Calculated properties

When the (11-20) surface of KSn2AsBr2 [P-6m2] (4.2 Å film) is calculated with PBE, the electron affinity is 3.23 eV.

When 1T-SnSSe is calculated with PBE+D3(BJ), the formation energy is -0.44 eV per atom.

We ran vdW-DF-C09 on a neutral In-on-Cd antisite in defect chalcopyrite CdIn2Se4 [I-4] (35-atom cell, from the pure elements) and found that its formation energy is 0.69 eV.

When an As-on-S substitution (site 3 of 3) in ordered WS$_{1.5}$Se$_{0.5}$ [P3m1, trigonal] (1/12 substitution) is calculated with PET-MAD-S 1.6+D3(BJ) (machine-learned potential), the substitution energy is 1.63 eV.